Sr₃YO (space group Pm-3m, #221) by DFT-HSE06 -> heat of formation -0.73 eV per atom
Sn₃TeSeI₂ (space group Cm, #8) by OFR2 -> heat of formation -0.47 eV per atom
SrCaTi₂F₁₀ (space group C2, #5) by SevenNet-0+D3(BJ) (machine-learned potential) -> heat of formation -3.55 eV per atom
V₅Au (space group Cmmm, #65) by DFT-HSE06 -> heat of formation -0.06 eV per atom